Simulation summary

* Ti3AlC2 (P63/mmc), dilute Pt solute: r2SCAN meta-GGA (remark: it replaces Al) heat of solution at saturation 1.32 eV, change of volume -1.1 Å³ per solute atom
* dimolybdenum nitride (I4$_1$/amd, No. 141), dilute limit of Ir doping: r2SCAN meta-GGA (remark: it replaces Mo) heat of solution at saturation 2.10 eV, change of volume 0.2 Å³ per solute atom
* Zr3Zn3N (Fd-3m), dilute Rh solute: r2SCAN meta-GGA (remark: it replaces Zn) heat of solution at saturation 0.11 eV, change of volume -1.2 Å³ per solute atom
* AuCaMg$_2$ (Cmcm, No. 63), dilute limit of Sn doping: r2SCAN meta-GGA (remark: it replaces Au) heat of solution at saturation 0.58 eV, change of volume 7.5 Å³ per solute atom
* N$_2$TiV (P4/mmm, No. 123), dilute substitutional O impurity at the N site: r2SCAN meta-GGA heat of solution at saturation 0.09 eV, change of volume 1.6 Å³ per solute atom
* niobium phosphide (I4$_1$md, No. 109), dilute substitutional F impurity at the P site: r2SCAN meta-GGA heat of solution at saturation 2.70 eV, change of volume -3.7 Å³ per solute atom
* gamma-titanium aluminide, dilute limit of Sn doping: r2SCAN meta-GGA (remark: it replaces Al) heat of solution at saturation 0.24 eV, change of volume 5.7 Å³ per solute atom
* LaMnSi$_2$ (Cmcm, No. 63), dilute limit of P doping: r2SCAN meta-GGA (remark: it replaces Si) heat of solution at saturation 0.95 eV, change of volume -1.3 Å³ per solute atom
* FeB-type TiSi (Pnma), dilute Ge solute: r2SCAN meta-GGA (remark: it replaces Si) heat of solution at saturation 0.13 eV, change of volume 2.3 Å³ per solute atom
* Cu$_3$Mn (Pm-3m, No. 221), dilute limit of Se doping: r2SCAN meta-GGA (remark: it replaces Cu) heat of solution at saturation 1.72 eV, change of volume 6.2 Å³ per solute atom
* MgAg2In (Fm-3m), dilute La solute: r2SCAN meta-GGA (remark: it replaces Mg) heat of solution at saturation 1.88 eV, change of volume 25.1 Å³ per solute atom
* GaN$_2$Ti$_3$ (P6$_3$/mmc, No. 194), dilute limit of Al doping: r2SCAN meta-GGA (remark: it replaces Ga) heat of solution at saturation 0.03 eV, change of volume 0.3 Å³ per solute atom
* Cu3Sn (P63/mmc), dilute Ti solute: r2SCAN meta-GGA (remark: it replaces Cu) heat of solution at saturation 0.67 eV, change of volume 6.1 Å³ per solute atom
* Fe$_9$LaSi$_4$ (I4/mcm, No. 140), dilute limit of Ga doping: r2SCAN meta-GGA (remark: it replaces Fe) heat of solution at saturation 0.29 eV, change of volume 5.2 Å³ per solute atom
* TaFe2 (P63/mmc), dilute Cu solute: r2SCAN meta-GGA (remark: it replaces Fe) heat of solution at saturation 0.51 eV, change of volume -1.5 Å³ per solute atom
* WC-type NbN (P-6m2), dilute W solute: r2SCAN meta-GGA (remark: it replaces Nb) heat of solution at saturation -0.09 eV, change of volume -1.7 Å³ per solute atom